Calculated properties

rutile SnO2, Bi substituting for Sn (Bi_Sn), charge 0, spin 1/2, about D2h symmetry, nucleus: Bi with 6 O at 2.16 to 2.18 Å, part of the defect and with the most spin by HSE06 (remark: the isotropic part lacks core polarization) → isotropic ²⁰⁹Bi hyperfine coupling a 30026 MHz, b for ²⁰⁹Bi (A∥ = a + 2b) -7.65 MHz
diamond-cubic Ge (Fd-3m), Bi on Ge's site next to a vacancy of Ge, at the measured lattice, charge 0, spin 1/2, about Cs symmetry, nucleus: Bi with 3 Ge at 2.76 to 2.77 Å, part of the defect, 3.28 Å from the atom with the most spin by DD-PBE0 on HSE06 geometries (remark: probably depends on the cell's size; sensitive to the k-mesh; rough, as it's sensitive to the k-mesh; the isotropic part lacks core polarization) → isotropic ²⁰⁹Bi hyperfine coupling a 15.7 MHz, b for ²⁰⁹Bi (A∥ = a + 2b) 4.82 MHz
hexagonal La2O3 (P-3m1), Bi substituting for La (Bi_La), charge +1, spin 1/2, about C3v symmetry, nucleus: Bi with 4 O at 2.13 to 2.14 Å, part of the defect, 2.13 Å from the atom with the most spin by PBEsol on HSE06 geometries (remark: this charge is never the stable one; the isotropic part lacks core polarization) → isotropic ²⁰⁹Bi hyperfine coupling a 13889 MHz, b for ²⁰⁹Bi (A∥ = a + 2b) 91.6 MHz